r2SCAN+rVV10 run on Ga₂CdBr₂Cl₂ [C2/m, monoclinic] finished: formation energy = -0.87 eV atom⁻¹